Computed values

Q: What does DFT-PBEsol give for MnCd2PN4 (space group Fmm2)?
A: The polycrystalline transverse sound velocity is 3.169 km/s and the Debye temperature from elastic constants is 459.2 K.

Task: estimate the DFT-PBEsol result for TaMnRh2 (space group P4/mmm).
Answer: polycrystalline transverse sound velocity 2.547 km/s and Debye temperature from elastic constants 350.1 K